According to PBE0, Pb2SnTiO6 [R3m] has a theoretical band-gap energy of 4.7 eV.